Computed values

* P6_3mc ZnO with a substitutional I_O concentration of 5.9×10²⁰ cm⁻³ (1.39% of O sites), periodic dopants in the neutral charge state, lattice vectors of the r2SCAN-relaxed undoped host, spin-orbit effects omitted: TASK on r²SCAN geometries (remark: the same calculation in HSE06 missed its lab check) rise of the absorption edge (undoped host with as many electrons in rigid bands) 0.882 eV, optical effective mass (undoped host with as many electrons in rigid bands) 0.398 m_e, unscreened plasma energy (undoped host with as many electrons in rigid bands) 1.43 eV
* Cl-doped ZnTe (F-43m, 6.25% of Te sites substituted, 1.1×10²¹ cm⁻³), ordered neutral dopants, r2SCAN+rVV10 lattice parameters of the pristine host, spin-orbit coupling neglected: HSE06 on r²SCAN geometries (remark: this method missed its lab check) rise of the absorption edge (undoped host with as many electrons in rigid bands) 0.815 eV, optical effective mass (undoped host with as many electrons in rigid bands) 0.276 m_e, unscreened plasma energy (undoped host with as many electrons in rigid bands) 2.35 eV
* Ga-site-doped GaSb (F-43m) with 2.7×10²⁰ Be atoms per cm³ (1.56% of that sublattice), ordered neutral dopants, r2SCAN+rVV10 lattice parameters of the pristine host, spin-orbit coupling neglected: LAK on r²SCAN geometries (remark: the same calculation in HSE06 missed its lab check) rise of the absorption edge (undoped host with as many holes in rigid bands) 0.319 eV, optical effective mass (undoped host with as many holes in rigid bands) 0.310 m_e, unscreened plasma energy (undoped host with as many holes in rigid bands) 1.10 eV
* cubic ZnS (F-43m) doped with Br on 3.12% of the S sites (8.0×10²⁰ cm⁻³), periodic dopants in the neutral charge state, lattice vectors of the r2SCAN-relaxed undoped host, spin-orbit effects omitted: HSE06 on r²SCAN geometries (remark: this method missed its lab check; the sampled k-points may miss some valleys) rise of the absorption edge (undoped host with as many electrons in jellium) 1.065 eV, optical effective mass (undoped host with as many electrons in jellium) 0.419 m_e, unscreened plasma energy (undoped host with as many electrons in jellium) 1.62 eV
* Ge (Fd-3m) with Cd on 1.56% of the Ge sites (6.8×10²⁰ cm⁻³), periodic array of neutral dopants, at the undoped r2SCAN lattice, no spin-orbit coupling, conduction band edge taken at L: TASK on r²SCAN geometries (remark: the same calculation in HSE06 missed its lab check) rise of the absorption edge (undoped host with as many holes in rigid bands) 0.974 eV, optical effective mass (undoped host with as many holes in rigid bands) 0.297 m_e, unscreened plasma energy (undoped host with as many holes in rigid bands) 2.52 eV
* Al-doped MgZnO2 (Pmc2₁), 6.25% Al_Mg, 1.3×10²¹ cm⁻³, atomically ordered alloy, neutral dopants on a regular lattice, r2SCAN cell of the dopant-free crystal, SOC off: LAK on r²SCAN geometries (remark: the same calculation in HSE06 missed its lab check) rise of the absorption edge (undoped host with as many electrons in rigid bands) 1.094 eV, optical effective mass (undoped host with as many electrons in rigid bands) 0.505 m_e, unscreened plasma energy (undoped host with as many electrons in rigid bands) 1.90 eV
* SnO2 (P42/mnm) with I on 3.12% of the O sites (1.7×10²¹ cm⁻³), periodic array of neutral dopants, at the undoped r2SCAN lattice, site symmetry m, no spin-orbit coupling: DFT (r2SCAN) (remark: the same calculation in HSE06 missed its lab check; the host is distorted throughout the cell; another form is close in energy, and other methods may prefer it) rise of the absorption edge (undoped host with as many electrons in rigid bands) 1.818 eV, optical effective mass (undoped host with as many electrons in rigid bands) 0.454 m_e, unscreened plasma energy (undoped host with as many electrons in rigid bands) 2.29 eV
* MgZnO2 in space group Pmc2₁ with 1.56% F substitution on the O sublattice, 6.6×10²⁰ cm⁻³, ordered alloy, periodic array of neutral dopants, site beside 2 Mg and 2 Zn, at the undoped r2SCAN lattice, site symmetry m, no spin-orbit coupling: LAK on r²SCAN geometries (remark: the same calculation in HSE06 missed its lab check; another form is close in energy, and other methods may prefer it) rise of the absorption edge (undoped host with as many electrons in rigid bands) 0.746 eV, optical effective mass (undoped host with as many electrons in rigid bands) 0.441 m_e, unscreened plasma energy (undoped host with as many electrons in rigid bands) 1.44 eV
* In-site-doped InAs (F-43m) with 5.6×10²⁰ Hg atoms per cm³ (3.12% of that sublattice), ordered neutral dopants, r2SCAN+rVV10 lattice parameters of the pristine host, spin-orbit coupling neglected: HSE06 on r²SCAN geometries (remark: this method missed its lab check) rise of the absorption edge (undoped host with as many holes in rigid bands) 0.387 eV, optical effective mass (undoped host with as many holes in rigid bands) 0.450 m_e, unscreened plasma energy (undoped host with as many holes in rigid bands) 1.30 eV